Computed values

| compound | case | functional | remark | internuclear distance of the molybdenum-oxygen bond [Å] | lower end of the Mo–Mo bond-length range [Å] | largest bonded Mo–Mo distance [Å] | Mo(surface)-Cl(adsorbate) bond distance [Å] |
|---|---|---|---|---|---|---|---|
| O(2×1)/Mo(110) with threefold-hollow adsorption at θ_O = 0.5 | surface Mo atom (bonded to O and 10 Mo, and to Cl of the adsorbate; 1.1 Å below the adsorbate-free surface's top heavy atom; one of 3 alike) beside intact adsorbed WCl5, θ = 0.89 nm⁻² | r²SCAN+rVV10 | partly dissociated, with a bond stretched by over 18%; at best metastable, as a reacted form is lower | 2.07 | 2.61 | 3.18 | 2.57 |